Computed values

* Ca-doped tetragonal (P42/nmc) Hf0.5Zr0.5O2 with Ca on 3.12% of cation sites and compensating vacancies on 1.56% of O sites, film constrained in plane to the (001) net of the polar phase, biaxially strained by -1%, own lowest-energy orientation, alloy modeled by one Zr16Hf15CaO63 SQS: r²SCAN+rVV10 effective CN of O 3.3, mean bond distance of O to its bonded neighbours 2.143 Å
* amorphous H12Si108 (a-Si:H, 10 at.% H), reaction Si-H + HF → Si-F + H2 of one molecule with one Si-H bond, at one 1.49 Å bond picked as typical, with the attacked Si bonded to 2 H and 2 Si, and the leaving H to 1 Si: r²SCAN on r²SCAN+rVV10 geometries (remark: the same calculation in r2SCAN+rVV10 missed its lab check on reaction energies; a learned potential made the glass; some cells of the glass have a lower form) overall reaction energy from the separated molecule and glass to the reacted glass and gaseous by-product (negative if exothermic) -0.96 eV
* cluster of 4 copper atoms on the molybdenum (110) surface with half a monolayer of oxygen ordered (2×1) in threefold hollow sites, no chemical reaction with the support: PBEsol (remark: the same calculation in r2SCAN+rVV10 missed its lab check; a larger cell may hold a lower, longer shape) energy of the heaped or upright form less the flat-lying form 0.61 eV
* cubic LiMgPdSn [F-43m, cubic], crystal structure from r2SCAN: PBEsol + Boltzmann transport with a constant mean free path (remark: not checked against measurements) transverse orbital magnetoresistance Δρ/ρ at Bλ = 100 T nm (averaged over three axes) 0.64 %, transverse orbital magnetoresistance Δρ/ρ at Bλ = 1000 T nm (averaged over three axes) 21 %, orbital Δρ/ρ (B ∥ I, three-axis average, Bℓ = 100 T nm) 0.54 %, orbital Δρ/ρ (B ∥ I, three-axis average, Bℓ = 1000 T nm) 17 %
* 5-atom Sn cluster on the clean buckled-dimer Si(100)-p(2×2) surface, no chemical reaction with the support: rev-vdW-DF2 (remark: the same calculation in r2SCAN+rVV10 missed its lab check; the flat form isn't level) energy of the heaped or upright form less the flat-lying form 1.34 eV
* amorphous phase of Si3N4, one Ar atom, at the transition state in the bottleneck of one simulation cell, within a ring of 7 Si and 7 N, centered 1.15 Å from the nearest atom of the unperturbed glass, shortest contact Ar···N 2.51 Å: r²SCAN+rVV10 (remark: a learned potential made the glass; bonds of the glass change; a lower path may be missing) guest harm. vib. freq. (highest, glass fixed) 330 cm-1, 2nd highest harmonic vibrational wavenumber of the guest in the rigid glass 280 cm-1
* 4-layer stack of InSe in AbbA CaaC AbbA BccB stacking, site order: bottom to top, uppercase = anion: LDA (remark: not checked against measurements) vdW gap d_vdW between layers 1 and 2 from the bottom (atomic plane to atomic plane) 2.868 Å, vdW gap d_vdW between layers 2 and 3 from the bottom (atomic plane to atomic plane) 2.868 Å, vdW gap d_vdW between layers 3 and 4 from the bottom (atomic plane to atomic plane) 2.867 Å
* amorphous In-Ga-Zn oxide (In:Ga:Zn = 5:1:3), O atom (bonded to 2 In and 2 Zn; 3.40 Å from the defect) at an O vacancy (charge 0; the missing O was bonded to 3 In and 1 Zn; nearest metals In at 1.7 Å, In at 1.8 Å, In at 2.7 Å, Zn at 2.7 Å and In at 3.6 Å): r2SCAN (remark: such values missed their lab check; a learned potential made the glass) oxygen-17 quadrupolar coupling C_Q -1.91 MHz, η (EFG) 0.75
* organosilicate glass (SiCOH) with one methyl group to each Si (modelled as Si22C22O33H66), reaction Si-CH3 + HCl → Si-Cl + CH4 of one molecule with one Si-CH3 bond, at one 1.84 Å bond picked as typical, with the attacked Si bonded to 3 O and 1 C, and the leaving C to 3 H and 1 Si at angles of 110°, 111° and 112° to the bond: rev-vdW-DF2 on r²SCAN+rVV10 geometries (remark: barely checked against measurements; the glass is a bond-switching model; probably about 0.2 eV too low, to judge by coupled cluster on molecules) energy of the transition state with respect to the separated reactants (free molecule and glass) 1.66 eV, Ea (from the molecule's lowest state next to the bond) 2.06 eV
* pristine Cu(111), tetrakis(dimethylamido)hafnium adsorbed on a full inhibitor layer of hexanethiol (bound by HexSH → C6H13S* + ½ H2; 6.1 per nm²), cell footprint 1.48 nm²: r²SCAN+rVV10 (remark: not checked against measurements) energy change on adsorption of the intact molecule (negative if bound) -0.48 eV
* perovskite-structured SrSnO3, (001)-oriented film under +3% biaxial strain, Pnma phase, pseudocubic axes with a ≤ b, single domain, constant strain, T = 0 K: r²SCAN+rVV10 with PBEsol's Born charges and ε∞ (remark: not checked against measurements) average static permittivity ⟨εs⟩ 18.8, zero-frequency dielectric constant for E ⊥ film plane 15.5, zero-frequency relative permittivity along a 20.5, total (electronic + ionic) dielectric constant along b 20.5, c-axis static κ 15.5
* monoclinic hafnia [P2_1/c, monoclinic], substitutional Ta on the Hf site, charge 0, spin 1/2, about C1 symmetry, nucleus: Hf with 7 O at 2.04 to 2.26 Å, 3.29 Å from the atom with the most spin: DD-PBE0 on HSE06 geometries spin-up minus spin-down electron count in the atom's Voronoi cell 0.001 electrons
* hexagonal Hf3Cu4Si2 [P-62m, hexagonal], crystal structure from r2SCAN: PBEsol ballistic conductance per unit area across the (0001) plane 0.260 ×10¹⁵ S/m², ballistic conductance per unit area across the (10-10) plane 0.265 ×10¹⁵ S/m², ballistic conductance per unit area across the (11-20) plane 0.259 ×10¹⁵ S/m², ballistic conductance per unit area across the (10-11) plane 0.274 ×10¹⁵ S/m²
* added Ru atom in a-Al2SiO5, electron chemical potential at midgap: r2SCAN (remark: not checked against measurements; a learned potential made the glass; a higher charge may be more stable) charge state with the lowest formation energy 0.00 e
* otherwise H-covered 4H-SiC(000-1), reaction SiH3* + H* → SiH2* + H2(g) (elimination from an adsorbed fragment; the group's H leaves with the other site's H) at two neighbouring top atoms (C-SiH3 and C-H), 0.98 nm² cell: RPBE//r²SCAN+rVV10 (remark: not checked against measurements) activation energy 3.53 eV, reverse barrier from the adsorbed products 1.87 eV
* amorphous In_3W_1Zn_2O_x: r2SCAN (remark: a learned potential made the glass; not checked against measurements) proportion of In atoms with CN = 4 2 %, proportion of In atoms with CN = 5 43 %, proportion of In atoms with CN = 6 52 %, proportion of In atoms with CN = 7 2 %